According to HISS, Au on Hf's site in HfZrO4 (Pc) (net spin 1 μB at charge 0 and 0 μB at charge -1) (remark: such values missed their lab check) has a full width at half maximum of the emission band at 0 K for electron capture at charge 0 of 0.55 eV.